## Cl-covered Si(001)-2×1, reaction P(SiH3)3(g) + Cl* → P(SiH3)2* + SiH3Cl(g) (exchange with a surface group; the two bonds swap partners) at a surface Ge atom next to Ge, 2.36 nm² surface cell
RPBE//r²SCAN+rVV10 results
remark: not checked against measurements; includes a rearrangement after desorption
desorption energy of the gaseous product: -1.58 eV

## Si(111), with one H on each top Si atom, etch step (*Si)3Si• + ClF3(g) → (*Si)3SiF + ClF2(g) (the dangling bond taking F from ClF3), 1.15 nm² cell
HSE06-D3(BJ)//r²SCAN+rVV10 with a ωB97M-V cluster correction results
remark: not checked against measurements; includes a rearrangement after desorption; other bonds change too
desorption energy of the gas-phase product: -0.25 eV

## α-cristobalite SiO2(101) with 4.9 single silanols per nm², etch step (*O)3SiF + HCl(g) + H2O(g) → (*O)2SiClF + *OH + H2O(g) (HCl breaking the Si-O back bond, with H2O as the proton's relay), 1.63 nm² cell
rev-vdW-DF2//r²SCAN+rVV10 results
remark: not checked against measurements; a better way to the gas may need less
desorption energy of the gas-phase product: 0.55 eV

## monoclinic HfO$_2$(001) with 7.6 bridging OH nm⁻², etch step *Hf + *OH + HF(g) → *Hf-F + H2O(g) (HF turning OH into H2O), 1.06 nm² surface cell
ωB97M-V//r²SCAN+rVV10 results
remark: not checked against measurements; a better way to the gas may need less
product desorption energy: 0.56 eV